In the lab, bulk Au0.5Pt0.5 (alloy) shows a band gap of 0 eV (metallic, no gap). a (112̄0)-oriented PtAu surface (No. 187) (9.7 Å film) was studied in WC, where its calculated Eg equals 0.00 eV.
Within MACE-MPA-0+D3(BJ) (machine-learned potential), an atomically thin sheet of InSbSe₃ (No. 160) (1 layer) is found to have a cleavage energy of 0.37 J/m^2.